Calculated properties

1. (100) Ru2NiAl3 surface (Cmmm, #65), t_film = 4.1 Å: MACE-MPA-0 (machine-learned potential) E_surf 2.16 J m⁻²
2. (11-20) ordered PbSe0.5Te0.5 surface (R-3m, #166), t_film = 4.4 Å: PET-OMAD-S (machine-learned potential) E_surf 0.25 J m⁻²
3. (11-20) IrCu surface (R-3m, #166), t_film = 5.3 Å: GGA-PBEsol E_surf 2.69 J m⁻²
4. TaNbO5 (Cm), (010) surface, 3.8 Å film: GGA-PBE (remark: doubtful: it includes the strain energy of another functional's geometry) E_surf 0.46 J m⁻²
5. (100) TiVO4 surface (Cmmm, #65), t_film = 6.5 Å: PET-OMat-S (machine-learned potential) E_surf 0.24 J m⁻²
6. RhCo (Pmmn), (100) surface, 7.8 Å film: r²SCAN (remark: doubtful: it includes the strain energy of another functional's geometry) E_surf 2.35 J m⁻²
7. (001) fcc Sr surface, t_film = 15.0 Å: MACE-MPA-0 (machine-learned potential) E_surf 0.28 J m⁻²
8. (010) ordered Zr0.5Ti0.5Si2 surface (Amm2, #38), t_film = 3.6 Å: DFT-LDA (remark: doubtful: it includes the strain energy of another functional's geometry) E_surf 2.27 J m⁻²
9. (11-20) trigonal Ti2C surface (R-3m, #166), t_film = 7.6 Å: GGA-PBEsol E_surf 3.19 J m⁻²
10. LuF3 (P-3m1), (11-20) surface, 7.7 Å film: WC E_surf 0.51 J m⁻²
11. (100) WIrO4 surface (Cmmm, #65), t_film = 6.6 Å: PET-MAD-S 1.6 (machine-learned potential) E_surf 1.85 J m⁻²
12. (110) TiMoN surface (I41md, #109), t_film = 7.4 Å: GGA-PBEsol E_surf 2.99 J m⁻²
13. RuRh (R-3m), (11-20) surface, 4.0 Å film: revPBE (remark: doubtful: it includes the strain energy of another functional's geometry) E_surf 2.37 J m⁻²
14. (110) tetragonal SnP surface, t_film = 10.8 Å: WC (remark: doubtful: it includes the strain energy of another functional's geometry) E_surf 0.59 J m⁻²
15. (10-10) 1T-LiTiS2 surface, t_film = 14.7 Å: GGA-PBE (remark: doubtful: it includes the strain energy of another functional's geometry) E_surf 0.56 J m⁻²
16. (10-10) wurtzite ZnSe surface (P63mc, #186), t_film = 14.0 Å: Stillinger-Weber (force field) E_surf 0.82 J m⁻²; vs experiment: ZnSe (F-43m): surface energy = 0.6 J/m² ((110) face, fracture energy, fracture experiments)